Computed values

Within TASK, V_As with 2 H added near the interface of Al2O3 on As-terminated GaAs(001) (0.7 Å into the GaAs from interface 1, the upper As-terminated (001) face of GaAs against Al2O3) (remark: one site in one model; a metastable level in HSE06; the same calculation in HSE06 missed its lab check) is found to have a transition level above valence band of GaAs (+1/0) of 0.73 eV.